Calculated properties

r2SCAN run on dialuminum tritelluride (space group Cmc2₁) finished: volume = 32.8 Å³ per atom
r2SCAN run on La3Bi2Ga3O12 (space group Ia-3d) finished: net spin moment = 0.00 μB/atom
r²SCAN+rVV10 run on InZnPS (space group R3m) finished: density = 4.45 g/cc, energy above the convex hull of competing phases = 69 meV/atom, cohesive energy (E_coh) = 3.33 eV atom⁻¹
GW (G0W0@r²SCAN) run on MgMoN2 (space group P63/mmc), start: r²SCAN finished: theoretical E_gap = 1.27 eV
r2SCAN run on PdGeO₃ (space group Pnma) finished: K0 = 138 GPa
r²SCAN+rVV10 run on Cu₃SbTe₄ (101) (space group I4̄2m) finished: surface formation energy = 0.47 J m-2
r²SCAN+rVV10 run on Sn₂Ru₈Ta₃Ti₃ (111) (space group Pm3̄m) finished: surface formation energy = 2.46 J m-2
r²SCAN+rVV10 run on Zr₂O₂SeS (space group P4mm) finished: density = 5.66 g/cc, cohesive energy (E_coh) = 6.63 eV atom⁻¹
r2SCAN run on beta-Ir₂NdSi₂ (103) finished: surface formation energy = 1.73 J m-2
r2SCAN run on Pd₆Ge₂Bi (0001) (space group P6̄2m) finished: adsorption energy of the undissociated H₂ molecule with the r²SCAN meta-GGA = -0.12 eV
r2SCAN run on Lu6ThPdGe2Si10 (space group Pm) finished: heat of formation = -0.65 eV atom⁻¹
r2SCAN run on ZnCdSi₂As₄ (space group I4̄) finished: K0 = 72 GPa
r²SCAN+rVV10 run on thallous tungstate (101̄1) (space group P3̄m1) (remark: perhaps lowered by a distortion) finished: surface formation energy = 0.27 J m-2
r2SCAN run on V₄CuS₈ (space group F4̄3m) finished: volume = 17.4 Å³ per atom
r²SCAN+rVV10 run on SnBe₂SiSbAs₃ (space group P222₁) finished: volume = 21.8 Å³ per atom
HSE06 run on Nb₄Sc₄F₂₇ (space group P1̄) finished: theoretical E_gap = 0.63 eV
r²SCAN+rVV10 run on SrRb₄Cl₆ (space group R3̄c) finished: density = 2.94 g/cc, energy above the convex hull of competing phases = 18 meV/atom, cohesive energy (E_coh) = 3.64 eV atom⁻¹
r²SCAN+rVV10 run on Pb₅TlCs₆Br₁₈ (110) (space group P1̄) finished: surface formation energy = 0.24 J m-2
r²SCAN+rVV10 run on BSCl (010) (space group Pnma) finished: surface formation energy = 0.20 J m-2
r2SCAN run on NbHfC₂ (space group P4/nmm) finished: K0 = 276 GPa
r²SCAN+rVV10 run on Sc₂HgF₆ (space group Fd3̄m) finished: density = 4.22 g/cc, cohesive energy (E_coh) = 5.35 eV atom⁻¹
r2SCAN run on Al₇Ga₉O₂₄ (space group Pm) finished: volume = 9.9 Å³ per atom
r2SCAN run on PdRhBa₂ (101̄2) (space group P3̄m1) finished: E_vac − EF = 2.54 eV
HSEsol run on Bi₁₆AgLu₁₅O₄₈ (space group P1) finished: theoretical E_gap = 2.13 eV
r2SCAN run on dinickel germanide (space group P6̄2m) finished: density = 9.01 g/cc, energy above the convex hull of competing phases = 6 meV/atom, cohesive energy (E_coh) = 4.65 eV atom⁻¹, DOS at the Fermi level = 0.32 per eV per atom
r2SCAN run on Ga₄ZnCuNbTi (112) (space group P4/mmm) finished: surface formation energy = 1.44 J m-2
r²SCAN+rVV10 run on Th₂NiN₃ (space group Immm) finished: highest magnetic moment on any atom = 0.37 Bohr magnetons, magnetic polarization J = 0.00 T, Fermi-level spin polarization magnitude = 0.00 %, energy of the lowest non-ferromagnetic order relative to the ferromagnetic state = -14 meV per magnetic atom
r2SCAN run on Ta₂TiB₆ (space group P6/mmm) finished: net spin moment = 0.00 μB/atom
r2SCAN run on Hf₂Al₂O₇ (space group Fd3̄m) finished: modulus of elasticity in shear = 145 GPa, tensile modulus = 366 GPa
r2SCAN run on Zr₇N₈ (space group R3̄m) finished: net spin moment = 0.00 μB/atom
r2SCAN run on Cu₃AsSe₂ (space group P6̄m2) finished: volume = 19.8 Å³ per atom
HSE06 run on Ga₅Bi₃O₁₂ (space group Pm) finished: theoretical direct gap Eg^dir = 3.28 eV